DFT results

Task: estimate the HSE06+D3(BJ) result for Zr₃S₃Se₂Te (space group P3m1, No. 156) (-0.8% biaxial strain parallel to (0001)).
Answer: average volume per atom 22.9 Å³ per atom

Task: estimate the HISS result for Ta3Co3Rh2 (space group Amm2).
Answer: average volume per atom 13.7 Å³ per atom

Q: What does HSE06 give for Ga₂B₂N₂SbAs (space group Cm, No. 8)?
A: The average volume per atom is 13.8 Å³ per atom.

Task: estimate the rVV10 result for InGa3TeSe3 (space group Cm).
Answer: average volume per atom 28.6 Å³ per atom